First-principles data

* TiSb<sub>2</sub> in contact with 6H-SiC(0001): r2SCAN interfacial energy 1.89 J/m2